First-principles data

Within r²SCAN, Sr2ZnO3 (space group C2/c) is found to have an electrons per atom (filled shells, Zn 3d) of 9.9, a band centre from the valence band top (filled shells, Zn 3d) of -4.82 eV, an electrons per atom (filled shells, O 2p) of 5.4 and a band centre from the valence band top (filled shells, O 2p) of -1.66 eV.